First-principles data

Formula	Case	Method	Remark	C_Q (e²qQ/h) of ¹⁷O [MHz]	EFG asymmetry parameter η
amorphous InGaZnO$_4$ (a-InGaZnO$_4$)	O atom (bonded to 2 In and 2 Zn; 1.81 Å from the defect) at interstitial H (charge +1; as a hydroxyl; nearest metals Zn at 2.3 Å, Zn at 2.5 Å, In at 2.5 Å, In at 2.6 Å and In at 2.8 Å)	r2SCAN	such values missed their lab check; a learned potential made the glass	-3.48	0.41